DFT results

1. antiperovskite Mn$_{3}$PdN in Pm-3m, no. 221: GGA-PBE (remark: not the ground state) cell parameter a 3.929 Å, density 7.807 g/cm³, average nearest-neighbour interatomic distance 2.127 Å [measured: a = 3.979 Å (cubic antiperovskite)]
2. Zn$_{7}$S$_{6}$Se in Imm2, no. 44, (001) in-plane biaxial strain of -0.5%: MACE-MPA-0 (machine-learned potential) average volume per atom 20.6 Å³ per atom
3. ordered GeTe$_{0.25}$Se$_{0.75}$ in R3m, no. 160, under 4 GPa: PET-OMAD-S (machine-learned potential) frequency of the lowest Γ-point optical mode (negative values denote imaginary frequencies) 50.96 1/cm
4. GeSi$_{2}$N$_{4}$ in Imma, no. 74, +2.25% shear deformation between [010] and [001]: GFN1-xTB (tight binding) calculated direct gap E$_{g}$,dir 1.272 eV
5. Na$_{6}$GeTe in P-6m2, no. 187: LAK average DOS within approximately ±0.2 eV of the Fermi level 0.166 states/eV per atom
6. Li$_{2}$Sn$_{2}$C$_{3}$ in R3m, no. 160, (0001) in-plane biaxial strain of +0.8%: GGA-PBEsol cell parameter a 3.521 Å, unit cell dimension c 27.45 Å, density 4.857 g/cm³, average nearest-neighbour interatomic distance 2.163 Å, minimum first-shell distance around Li 2.150 Å, first-shell Li bond distance (max.) 2.455 Å
7. Y$_{2}$InPb$_{5}$ in I4/mmm, no. 139: GGA-PBEsol average DOS within approximately ±0.2 eV of the Fermi level 0.571 states/eV per atom
8. plumbous oxide, sheet, +1% uniaxial strain along the shortest lattice vector: r²SCAN (remark: without LO-TO splitting) highest-frequency Γ mode without LO–TO splitting 539 1/cm
9. ordered Sn$_{0.5}$Ge$_{0.5}$O, sheet, +2.4% uniaxial strain along the shortest lattice vector: GGA-PBE E(ε) − E(0) 1.665 meV per atom, uniaxial membrane stress (negative in compression) 0.753 N/m
10. rock-salt hafnium(IV) carbide, +2.25% shear deformation between [001] and [110]: LDA (remark: without LO-TO splitting) highest-frequency Γ mode without LO–TO splitting 468 1/cm
11. La$_{3}$AlO$_{6}$ in Pm, no. 6: SevenNet-l3i5 (machine-learned potential) formation energy -3.26 eV/atom
12. SnMgGe$_{2}$N$_{4}$ in Cm, no. 8, (001) in-plane biaxial strain of -2.4%: PET-MAD-S 1.6+D3(BJ) (machine-learned potential) E(ε) − E(0) 10.47 meV per atom, mean in-plane normal stress in the tension-positive convention -5.692 GPa